Simulation summary

- YZrSnC (P-3m1): HSE06 formation energy -0.77 eV atom⁻¹
- Hf3Pt2 (C2/m): r2SCAN atomic volume 21.1 Å^3/atom